Calculated properties

Task: estimate the r2SCAN result for Mg$_{3}$Zn$_{2}$S$_{3}$Se$_{2}$ (space group R3m, rhombohedral) (-0.75% uniaxial strain along [1-100]).
Answer: E$_{strained}$ − E$_{unstrained}$ 0.270 meV atom⁻¹ and uniaxial tensile stress (negative in compression) -0.504 GPa

Q: What does r2SCAN give for Nb2GaC (space group R-3m)?
A: The formation enthalpy is -0.55 eV per atom.

Q: What does PET-OMat-S (machine-learned potential) give for Ag$_{2}$InGaTe$_{4}$ (space group I$\bar{4}$, tetragonal)?
A: The minimum optical phonon frequency ω$_{min}$ at the Γ point (imaginary modes negative) is 28.91 1/cm.

Task: estimate the PBEsol result for Hf$_{3}$TaC (space group Pm$\bar{3}$m, cubic) (remark: without LO-TO splitting).
Answer: ω$_{max}$(Γ) 562 1/cm

Task: estimate the rev-vdW-DF2 result for Ga3BNSb3 (space group Cm).
Answer: DOS within ~0.2 eV of E$_{F}$ 0.246 states/eV per atom

Task: estimate the PBEsol result for B$_{3}$GaN$_{4}$ (space group P3m1, trigonal) (remark: without LO-TO splitting).
Answer: ω$_{max}$(Γ) 1216 1/cm

Task: estimate the PBEsol result for Ga$_{2}$Al$_{2}$As$_{3}$Bi (space group R3m, rhombohedral) (remark: without LO-TO splitting).
Answer: ω$_{max}$(Γ) 347 1/cm

Q: What does LDA give for BaCa$_{2}$Sb$_{2}$ (space group P$\bar{3}$m1, trigonal)?
A: The electron band mass is 0.48 m₀.

Task: estimate the r2SCAN result for Na$_{2}$Bi$_{2}$O$_{2}$SSe (space group P4mm, tetragonal) (-0.75% uniaxial strain along [001]).
Answer: minimum optical phonon frequency ω$_{min}$ at the Γ point (imaginary modes negative) -41.39 1/cm, orientationally averaged electronic relative permittivity ε$_{r}$,∞ 7.252 and long-wavelength refractive index n$_{∞}$ averaged over polarisation directions 2.693

Q: What does PET-OMAD-S (machine-learned potential) give for RhIn$_{2}$ (space group Fm$\bar{3}$m, cubic)?
A: The minimum optical phonon frequency ω$_{min}$ at the Γ point (imaginary modes negative) is 143.3 1/cm.

Q: What does r2SCAN+D3(BJ) give for V$_{6}$PtCd (space group Pm$\bar{3}$, cubic)?
A: The formation enthalpy is -0.10 eV per atom.

Q: What does PBEsol give for SrMgAu2Al2 (space group P-3m1) (remark: without LO-TO splitting)?
A: The ω$_{max}$(Γ) is 305 1/cm.